Calculations on one fluorine atom introduced into the amorphous Ta4N5 structure (mean over cells, without zero-point energy) with PBEsol on rescaled r2SCAN geometries (remark: not checked against measurements; a most stable site has a host atom moved to another place, and a lower one may have been missed; an unconverged hop may be higher; for H in metallic glasses such barriers are mostly above the measured ones; a learned potential made the glass) yield an activation energy of diffusion of 2.97 eV. Calculations on one hydrogen atom introduced into the amorphous W2N structure (in one cell, at the highest saddle of the easiest endless path, with nearby atoms W 1.77, W 1.83, W 1.86 Å away, without zero-point energy) with r2SCAN (remark: not checked against measurements; the glass itself settled at a site, which makes this unsure; for H in metallic glasses such barriers are mostly above the measured ones; a learned potential made the glass) yield an activation energy of diffusion of 1.54 eV.